DFT results

cubic CsCuTeS3 (P213)
functional: r2SCAN+rVV10
average volume per atom: 31.2 Å³/atom